Simulation summary

## reaction Ir(MeCp)(cod)* → Ir(cyclo[CCH2CH2CHCHCH2CH2CH])(MeCp)* + H* on Ir(111) precovered with 3.7 N per nm², 1.61 nm² cell, cod: 1,5-cyclooctadiene
harmonic transition-state theory on optB88-vdW//rev-vdW-DF2 results
remark: the same calculation in rev-vdW-DF2 missed its lab check on clean surfaces' barriers; any barrier to entering the layer is left out
log10 of the reactive sticking probability at 300 °C, assuming no blocking by the layer: 0.0